Ba₂NiTe₃O₁₂ (R3̄m) by r2SCAN+U → Ba 5p orbital occupancy per atom 6.0, occupied Ba 5p band center relative to the valence band maximum -12.11 eV, Ni 3d orbital occupancy per atom 8.2, occupied Ni 3d band center relative to the valence band maximum -2.00 eV, Te 5s orbital occupancy per atom 0.7, occupied Te 5s band center relative to the valence band maximum -10.15 eV
Y-Mn-Fe compound YMnFe (Imma) by DFT (r2SCAN) → electric field gradient Vzz at Y -2.99 ×10²¹ V/m², Y-site field-gradient asymmetry parameter 0.40, electric field gradient Vzz at Mn -3.43 ×10²¹ V/m², Mn-site field-gradient asymmetry parameter 0.63, magnitude of the Mn quadrupole coupling constant 27.4 MHz, Mn NQR frequency ν_NQR (highest line) 7.69 MHz